Calculated properties

| formula | space group | system | method | remark | result |
|---|---|---|---|---|---|
| LaYNiCu | Amm2, orthorhombic | neutral antisite nickel on the copper sublattice (Ni_Cu), 24-atom simulation cell, with respect to the elemental phases | r²SCAN+rVV10 | - | formation energy -0.3 eV |
| zincblende MgTe | - | sodium incorporated on the magnesium sublattice (Na_Mg), substitution level 1/16 | DFT (LDA) | doubtful: the moment doesn't fit the electron count, so bands are partly filled on this k-mesh | net spin moment of the cell 0.692 μB; largest spin moment on one atom 0.044 μB |